Simulation summary

According to LAK on r²SCAN geometries, an In atom (bonded to 5 O at 2.06 to 2.23 Å) in a-InGaZnO (In:Ga:Zn = 3:1:2) (melt-quench model no. 3, without defects) (remark: such values missed their lab check, which had only other elements; a learned potential made the glass) has a C_Q(¹¹⁵In) of 190 MHz.
At the DFT-HSE06 level, V_O with added N near the a-SiO2/a-InGaZnO4 interface (model 2) (z = 0.5 Å into amorphous InGaZnO4, with z = 0 at interface 2) (remark: one site in one model) shows a spin-only total magnetic moment of the supercell, charge state 0 of 1 μB, a nearest-neighbour distance of the N atom (N–Si), q = 0 of 1.718 angstrom, a q_IAO(N), charge state 0 of -0.73 e and a largest Hirshfeld atomic magnetic moment, on N, in charge state 0 of 0.78 μB.
At the PBE0-D3(BJ)/SMD//B3LYP-D4 with 12 explicit outer waters level, the reaction [Ni(H2O)6]²⁺ + C5H7O2⁻ ⇌ [Ni(C5H7O2)(H2O)4]⁺ + 2 H2O in aqueous solution (ligand, in any protonation state: acetylacetonate) (remark: the same calculation in ωB97M-V/SMD missed its lab check; the method's mean absolute error on like measurements is 2.2 log units) shows a log10 of the stability constant at 25 °C of 10.9.
At the CCSD(T)//ωB97X-D3(BJ) level, gaseous InMe2(OiPr) (name: isopropoxodimethylindium) (remark: not checked against measurements) shows a first vertical ionization energy of 9.09 eV, an adiabatic ionization potential of 8.30 eV, an EA (adiabatic) of 0.57 eV and an anion vertical electron detachment energy (VEDE) of 1.41 eV.
According to r²SCAN+rVV10 with HSE06 band edges, As in an interstitial position in trigonal Te (space group No. 152) (remark: an unsure finite-size correction; a lower state may be missing; such peaks were too low in GaN; this method missed its lab check on levels) has an Eem (radiative e⁻ capture, initial charge +3) of 0.23 eV.
At the RPBE//r²SCAN+rVV10 level, the reaction O-AlMe(OiPr)* + O → O-Al(OiPr)(CH2)* + OH (hydrogen abstraction by a radical; following O-H* + AlMe2(OiPr) → O-AlMe(OiPr)* + CH4; the grafted Al is bonded to one O and one OH of the surface) on α-cristobalite SiO2(101) with single silanols (one OH per surface Si) at 4.9 per nm² (1.63 nm² slab cell) (remark: not checked against measurements; a lower path may exist) shows an Ea (relative to the adsorbed state) of 0.05 eV, a transition state energy with respect to the isolated reactants of -0.04 eV, an Eb,rev referenced to the adsorbed products of 0.23 eV and an effective energy barrier including the desorption step (largest climb from any state to any later state) of 0.06 eV.
At the transition-state theory on HSE06-D3(BJ)//r²SCAN+rVV10 level, H2 adsorbed on OH-covered Cu2O(100) (5.6 bridging OH per nm²), a model for native Cu oxide (lateral cell area: 1.43 nm²) (remark: not checked against measurements) shows an activation energy for molecular desorption from the Arrhenius equation at 250 °C of 0.01 eV, a log10 of the molecular desorption rate constant in s⁻¹ at 150 °C of 12.1, a log10 of the molecular desorption rate constant in s⁻¹ at 250 °C of 12.1, a log10 of the molecular desorption rate constant in s⁻¹ at 350 °C of 12.1 and a log10 of the molecular desorption rate constant in s⁻¹ at 450 °C of 12.1.
According to DFT-r2SCAN, wurtzite Al0.67Sc0.33N with 12.5% Ca on the cation sublattice compensated by V_N on 4.17% of N sites (fully relaxed, single Al26Sc16Ca6N46 SQS) (remark: linear only in small strains) has a longitudinal acoustic velocity along c (open circuit) of 8.02 km s⁻¹.
According to HSE06 on r²SCAN geometries, an O atom (bonded to 3 Ga; to 3 Ga and 1 Zn without the defect; 2.54 Å from the defect) at an O vacancy holding one H (charge -1; as H on metal; the missing O was bonded to 2 Ga and 1 Zn; nearest metals Ga at 1.6 Å, Ga at 1.7 Å, Zn at 2.1 Å, Zn at 2.6 Å and Zn at 3.5 Å) in a-GaZnO (Ga:Zn = 1:2) (remark: such values missed their lab check; a learned potential made the glass; metals trap two of the electrons, and in HSE06 such forms are almost never as stable as charge +1) has an electric quadrupole coupling constant C_Q of the O-17 nucleus of 5.39 MHz.
According to RPBE, a single Mo adatom on Co(0001) with Au in a quarter of its top layer (remark: functionals disagree on its spin; the added element's arrangement is assumed) has an adatom–Co bond length (shortest) at the most stable site of 2.28 angstrom, a height above the topmost atom of the clean surface at the most stable adsorption site of 1.16 angstrom, a QTAIM (Bader) charge at the minimum-energy site of 0.52 e and a magnitude of the Hirshfeld atomic spin population N↑ − N↓ of the adatom at the minimum-energy site of 1.03 μB.
According to r²SCAN + SOC + Boltzmann transport with a constant relaxation time, Re3As7 (space group Im-3m) (r2SCAN structure) (remark: the same calculation in r2SCAN missed its lab check on Hall coefficients for a constant mean free path; the mean Hall coefficient's sign depends on the scattering that is assumed) has a low-field ordinary Hall constant at 295 K (positive if hole-like) of -28.5 ×10⁻¹⁰ m³/C.
At the RPBE + harmonic transition-state theory on rescaled r²SCAN geometries and vibrations level, O interstitial migration in orthorhombic RhSi (space group No. 62) (slowest axis ∥ [100]) (remark: not checked against measurements; rough, as the barrier is comparable to kT) shows a log10 of the diffusion coefficient in m²/s at 100 °C of -24.5, a log10 of the diffusion coefficient in m²/s at 400 °C of -16.3, a log10 of the diffusion coefficient in m²/s at 800 °C of -12.4, an activation energy for diffusion from the Arrhenius slope at 400 °C of 1.37 eV and a log10 of the diffusion pre-exponential factor D0 (m²/s) at 400 °C of -6.0.
According to ωB97M-V//PBE0-D3(BJ), gaseous RhF3 has an energy of the broken-symmetry singlet relative to the triplet of 34.6 kJ mol⁻¹.
According to DFT-PBEsol, pseudomorphic Fe on bare TiC(100) (remark: the same calculation in r2SCAN+rVV10 missed its lab check on wetting) has a wetting energy per atom for monolayer 1 (relative to unstrained bulk metal, negative if wetting is favorable) of 1.21 eV, an energy per atom to add ML 2, referenced to strain-free bulk metal of -0.51 eV, an energy per atom to add ML 3, referenced to strain-free bulk metal of 0.29 eV, a first-monolayer wetting energy per unit area relative to the bulk metal (negative = wetting) of 2.08 J/m2 and a −E_ads per atom for the first monolayer, relative to free atoms (positive = bound) of 4.44 eV.
According to rev-vdW-DF2, the reaction Rh(CH2CHCH2)(CO)* → Rh(CH2CHCH2)* + CO* on Rh(111) (remark: this method missed its lab check; an earlier saddle may be higher) has an intrinsic activation energy of the surface step, from the adsorbed reactant of 0.19 eV.
According to rev-vdW-DF2, a cluster of 4 Zn atoms on a WSe2 monolayer (putative global minimum, unreacted with the surface) (remark: the same calculation in r2SCAN+rVV10 missed its lab check) has an average adatom–adatom binding energy per atom of the cluster, isolated-adatom reference (positive = attractive) of 0.15 eV, an energy cost of splitting off one atom as an isolated adatom of 0.23 eV, an energy per atom relative to the bulk metal of 0.81 eV, a cluster binding energy per atom with respect to atoms in vacuum (> 0 if bound) of 0.30 eV and a ΔE of fission into supported clusters of size 2 and 2 of 0.43 eV.